| crystal | symmetry | functional | remark | energy of mixing from CoTiO3 and CoSnO3 in the R-3 structure [meV/atom] |
|---|---|---|---|---|
| Co2TiSnO6 | R3 | DFT (LDA) | doubtful: it includes the strain energy of another functional's geometry | 33.94 |